First-principles data

1. I adatom on Si-terminated tetragonal MoSi2(112) at a PF3 precoverage of 4.0 nm⁻², 1.24 nm² cell: r²SCAN+rVV10//rev-vdW-DF2 (remark: the same calculation in rev-vdW-DF2 missed its lab check on clean surfaces; the layer rearranges into a lower form than its reference; an adsorbed state may be short-lived; the layer has a lower arrangement that the search missed; the search may have missed a lower arrangement of the layer) ΔE_ads (negative for stable adsorption) -2.79 eV
2. C2H6 adsorbed on fluorinated bixbyite Y2O3(111) with 3.1 bridging F per nm², coverage 0.52 per nm², intact: HSE06-D3//r²SCAN+rVV10 (remark: not checked against measurements) binding energy to the surface (negative if bound) -0.53 eV
3. HCOOH/Si(100)-(2×1)-F (one F bonded to each dimer atom), coverage 0.85 per nm², intact: rev-vdW-DF2//r²SCAN+rVV10 (remark: not checked against measurements; at best metastable, as a reacted form is lower in r2SCAN+rVV10) binding energy to the surface (negative if bound) -0.65 eV
4. Al(CH3CH(CH2)CH3)3 adsorbed on Al/Sc-terminated Al3Sc(111) precovered with 6.9 Br per nm², 2.03 nm² cell: rev-vdW-DF2 (remark: this method missed its lab check on clean surfaces) ΔE_ads (negative for stable adsorption) -0.77 eV
5. adsorbed Al(N(CH3)2)2Cl on the Al–Ru-terminated (110) surface of RuAl: rev-vdW-DF2 (remark: this method missed its lab check) ΔE_ads (negative for stable adsorption) -2.97 eV, formation energy E_f with respect to solid aluminum and gaseous CH4, NH3, HCl and H2 -0.79 eV
6. MoCl5 adsorbed on the hydroxylated (010) surface of β-Ga2O3 bearing 5.8 terminal OH/nm² and 5.8 bridging OH/nm², coverage 0.73 per nm², intact: r²SCAN+rVV10 (remark: not checked against measurements; at best metastable, as a reacted form is lower in r2SCAN+rVV10; a bond of the surface opens) binding energy to the surface (negative if bound) -2.34 eV
7. SiH2Cl2 adsorbed on fluorinated monoclinic ZrO2(001), with 7.5 bridging F per nm², coverage 0.93 per nm², intact: HSE06-D3//r²SCAN+rVV10 (remark: not checked against measurements; at best metastable, as a reacted form is lower in r2SCAN+rVV10) binding energy to the surface (negative if bound) -0.76 eV
8. O2_ad on the iridium (111) facet already bearing Cp ligands at a surface density of 1.9 nm⁻², 1.61 nm² cell: optB88-vdW//rev-vdW-DF2 (remark: the same calculation in rev-vdW-DF2 missed its lab check on clean surfaces; an adsorbed state may be short-lived; the layer has a lower arrangement that the search missed) ΔE_ads (negative for stable adsorption) -1.74 eV
9. CH3CH(CH3)OH adsorbed on the Ru(0001) surface precovered with 11.8 × 10^14 F atoms/cm², 1.02 nm² cell: optB88-vdW//rev-vdW-DF2 (remark: the same calculation in rev-vdW-DF2 missed its lab check on clean surfaces) ΔE_ads (negative for stable adsorption) -1.68 eV, ΔE_ads relative to the clean surface (positive = weaker adsorption) -0.72 eV
10. Zr(NEtMe)4 adsorbed on α-cristobalite SiO2(101) with 4.9 F per nm², coverage 0.61 per nm², intact: RPBE-D3//r²SCAN+rVV10 (remark: not checked against measurements) binding energy to the surface (negative if bound) -0.68 eV
11. SiCl4 adsorbed on Si-terminated C54-TiSi2(111) precovered with 3.3 (Cp) per nm², 1.82 nm² cell: optB88-vdW//rev-vdW-DF2 (remark: the same calculation in rev-vdW-DF2 missed its lab check on clean surfaces) ΔE_ads (negative for stable adsorption) -0.54 eV
12. SiH3Cl on CoSi(100) (Co/Si termination) precovered by N,N′-diisopropylacetamidinate at 1.3 per nm², 1.56 nm² cell, iPr-amd: N,N'-diisopropylacetamidinate: optB88-vdW//rev-vdW-DF2 (remark: the same calculation in rev-vdW-DF2 missed its lab check on clean surfaces; it may split as it lands) ΔE_ads (negative for stable adsorption) -1.63 eV
13. Mo(CO)6 adsorbed on the Mo(321) surface precovered with 10.8 × 10^14 H atoms/cm², 1.67 nm² cell: optB88-vdW//rev-vdW-DF2 (remark: the same calculation in rev-vdW-DF2 missed its lab check on clean surfaces; it may split as it lands) ΔE_ads (negative for stable adsorption) -3.09 eV
14. H2O2 adsorbed on hydroxylated monoclinic HfO2(001), with 7.6 bridging OH per nm², coverage 0.95 per nm², intact: RPBE-D3//r²SCAN+rVV10 (remark: not checked against measurements) binding energy to the surface (negative if bound) -0.92 eV
15. adsorption system SiH3OC(CF3)(CHC(CF3)(O)) on rhodium (100): rev-vdW-DF2 (remark: this method missed its lab check; some starts fell apart, so it may be short-lived) ΔE_ads (negative for stable adsorption) -2.70 eV, formation energy with gas-phase H2O, CH4, SiH4, HF and H2 molecules as reference 6.82 eV
16. N2O adsorbed on fluorinated bixbyite In2O3(111), with 3.4 bridging F per nm², coverage 0.56 per nm², intact: ωB97M-V//r²SCAN+rVV10 (remark: not checked against measurements) binding energy to the surface (negative if bound) -0.50 eV
17. Si3H8 adsorbate on the silicon-terminated (10-12) face of NbSi2 already covered by 13.7 additional silicon atoms per square nanometer, 1.53 nm² cell: rev-vdW-DF2 (remark: this method missed its lab check on clean surfaces; the layer has a lower arrangement that the search missed) ΔE_ads (negative for stable adsorption) -0.60 eV
18. Co(iPr-dad)2 adsorbed on Si-terminated CoSi2(111) precovered with 2.0 N(CH3)2 per nm², 1.49 nm² cell, iPr-dad: 1,4-diisopropyl-1,4-diazabutadiene: rev-vdW-DF2 (remark: this method missed its lab check on clean surfaces) ΔE_ads (negative for stable adsorption) -1.12 eV, ΔE_ads relative to the clean surface (positive = weaker adsorption) 0.38 eV
19. cyclo[CH2CH2CHCHCHCHCHCH] adsorbed on Al/Cu-terminated η2-CuAl(001) (axes b < c < a): rev-vdW-DF2 (remark: this method missed its lab check) ΔE_ads (negative for stable adsorption) -2.67 eV, formation energy ΔEf with respect to gaseous CH4 and H2 7.38 eV
20. CF3CHCHC(CF3)O on the (101) face of Al/Cu-terminated θ-CuAl2: optB88-vdW//rev-vdW-DF2 (remark: the same calculation in rev-vdW-DF2 missed its lab check; the surface itself rearranges) ΔE_ads (negative for stable adsorption) -2.42 eV, formation energy referenced to gas-phase H2O, CH4, HF and H2 6.96 eV
21. Pt(CH2CHCH2)2 adsorbed on Si-terminated PtSi(011) (axes b < a < c) precovered with 5.7 Cl per nm², 1.58 nm² cell: optB88-vdW//rev-vdW-DF2 (remark: the same calculation in rev-vdW-DF2 missed its lab check on clean surfaces) ΔE_ads (negative for stable adsorption) -0.76 eV, ΔE_ads relative to the clean surface (positive = weaker adsorption) 3.18 eV
22. InMe3 adsorbed on β-Si3N4(10-10) with 4.5 NH2 and 4.5 NH per nm², coverage 0.76 per nm², intact: RPBE-D3//r²SCAN+rVV10 (remark: not checked against measurements) binding energy to the surface (negative if bound) -1.11 eV
23. NiCp(NO) adsorbed on Al/Ni-terminated NiAl(110) precovered with 12.8 Al per nm², 0.94 nm² cell: r²SCAN+rVV10//rev-vdW-DF2 (remark: the same calculation in rev-vdW-DF2 missed its lab check on clean surfaces; the surface itself rearranges) ΔE_ads (negative for stable adsorption) -3.45 eV
24. MoF6 on GaN(0001) terminated by a 3:1 mix of OH and H2O on the top Ga atoms, coverage 0.95 per nm², intact: r²SCAN+rVV10 (remark: not checked against measurements; partly dissociated, with a bond stretched by over 18%; the slab has an unscreened polarization field; the surface is metastable, as it has a lower form; at best metastable, as a reacted form is lower in r2SCAN+rVV10; a bond of the surface opens) binding energy to the surface (negative if bound) -1.47 eV